Computed values

amorphous In-Ga-Zn-O (In:Ga:Zn = 2:3:1), In atom (neighbours O at 2.13, 2.16, 2.18, 2.19, 2.26 and 2.26 Å; nearest metal Zn at 2.86 Å; 2.67 Å from the defect) at interstitial H (charge +1; as a hydroxyl; nearest metals Ga at 2.6 Å, Zn at 2.6 Å, In at 2.7 Å, In at 2.7 Å and In at 2.7 Å)
functional: HSE06 on r²SCAN geometries
remark: such values missed their lab check, which had only other elements; a learned potential made the glass; the structure isn't a minimum in HSE06; includes a lasting rearrangement of the glass
¹¹⁵In C_Q: 159 MHz
EFG tensor asymmetry: 0.56

4H-SiC in P63mc, Cl on C's site next to P on Si's site, 4H polytype, charge +1, spin 1/2, on the hexagonal site of C and the hexagonal site of Si, about Cs symmetry, nucleus: C with 4 Si at 1.88 to 1.90 Å, 4.4 Å from the atom with the most spin
functional: r²SCAN on HSE06 geometries
net spin within the atom's Voronoi cell: 0.015 electrons

fluorinated anatase TiO2(101), with 5.2 terminal F and 5.2 bridging F per nm², C atom (bonded to H and 2 C) of intact adsorbed acetylacetone (enol), surface concentration Γ = 0.86 nm⁻²
functional: r²SCAN ΔSCF on r²SCAN+rVV10 geometries
remark: not checked against measurements; a bond of the surface opens
C 1s XPS chemical shift vs. C bonded to H and 2 C in the free acetylacetone (Hacac) molecule: 1.21 eV
initial-state part of the C 1s shift (relative to C bonded to H and 2 C in gaseous Hacac): 2.42 eV
final-state (screening) part of the C 1s shift (relative to C bonded to H and 2 C in gaseous Hacac): -1.21 eV

a single Mo adatom at a close-packed step of Pt(100)
functional: PBEsol
remark: the same calculation in r2SCAN+rVV10 missed its lab check on barriers; the adatom is metastable, as it's lower once it enters or rearranges the surface; it may sink or react before it hops; functionals disagree on its spin
hopping activation energy on the upper side of the step, on the terrace: 1.780 eV
diffusion barrier for hopping along the lower step edge: 1.113 eV
activation energy for hopping down over the step edge, starting at the upper edge: 1.945 eV
Schwoebel barrier for hopping over the step edge (descent saddle less terrace saddle): 0.382 eV
activation energy for step descent via the exchange mechanism, starting at the upper edge: 0.155 eV
ES barrier for descent by exchange, E_saddle(step) − E_saddle(terrace): -1.408 eV